DFT results

crystal	case	theory	remark	C 1s CLS (ref.: C bonded to 3 H and In in InMe3 gas) [eV]
amorphous SiO2 with 4.1 OH per nm²	C atom (bonded to 3 H and In; C-In 2.18 Å; one of 2 alike) of intact adsorbed InMe3, coverage 0.69 per nm²	PBEsol ΔSCF on r2SCAN+rVV10 geometries	not checked against measurements; one small patch, and a learned potential made the glass; the surface is metastable, as it has a lower form	-0.39